Formula & Space group & System & Functional & Remark & Result \\
\hline
HfZrSe4 & P-3m1, trigonal & - & PBE+D3(BJ) & - & computed occupied-unoccupied gap 0.117 eV \\
GeSc2Te4 & I-4m2, tetragonal & point defect Al(Ge), site fraction 1/5 & DFT-LDA & - & computed occupied-unoccupied gap 0.000 eV \\
Cd2HgSeTe2 & P3m1, trigonal & point defect Ag(Cd) (next to 1 Se and 3 Te), site fraction 1/8 & DFT-LDA & - & computed occupied-unoccupied gap 0.000 eV \\
LiH2N & Fddd & Si substituting for N, 12.5% Si & GGA-PBEsol & - & computed occupied-unoccupied gap 0.795 eV \\
Al4AsSb3 & I-42m, tetragonal & point defect Pb(Al), 12.5% Pb doping & GGA-PBEsol & - & computed occupied-unoccupied gap 0.000 eV \\
InGa2AlSb4 & Pmm2, orthorhombic & - & GGA-PBEsol & - & computed occupied-unoccupied gap 0.065 eV \\
InGaNAs & I2_12_12_1, orthorhombic & - & GGA-PBE & - & computed occupied-unoccupied gap 0.000 eV \\
W2SSe3 & P3m1, trigonal & point defect V(W)^0 (next to 6 Se), calculated in a cell of 24 atoms & HSEsol & doubtful: the moment doesn't fit the electron count, so bands are partly filled on this k-mesh & computed occupied-unoccupied gap 0.000 eV; total spin moment ms of the cell 1.5 μ_B; largest atomic spin magnetic moment 0.204 μ_B \\
Ga4Te2SeS & P3m1, trigonal & point defect V(Te)^0 (site 1 of 2), calculated in a cell of 32 atoms & PBEsol+D3(BJ) & - & computed occupied-unoccupied gap 0.121 eV \\
HfTiS2Se2 & P3m1, trigonal & point defect Bi(Se) (next to 3 Hf), site fraction 1/8 & LAK & - & computed occupied-unoccupied gap 0.000 eV \\
Ga2Al2AsSb3 & R3m, rhombohedral & point defect Sn(Sb) (site 3 of 3), 16.7% Sn doping & RPBE & - & computed occupied-unoccupied gap 0.000 eV \\
RuTeSe & Pmn2_1, orthorhombic & point defect P(Se), site fraction 1/8 & GGA-PBEsol & - & computed occupied-unoccupied gap 0.000 eV \\